Calculated properties

Calculations on Al3SbAs2 (P3m1) with r²SCAN (remark: doubtful: it includes the strain energy of another functional's geometry) yield a formation enthalpy of -0.46 eV per atom.
Calculations on Mg2Bi3SbO12 (Cmm2) with r²SCAN yield a formation enthalpy of -1.52 eV per atom.
Calculations on an isolated sheet of Mg2SnBr6 (C2/m) (number of layers: 1) with r2SCAN+D3(BJ) (remark: doubtful: it includes the strain energy of another functional's geometry) yield a formation enthalpy of -1.53 eV per atom.
With GGA-PBE, we obtain for rock-salt LaSe (Fm-3m) a formation enthalpy of -2.00 eV per atom. Experimentally, it has a formation enthalpy of -398.5 kJ/mol (298 K).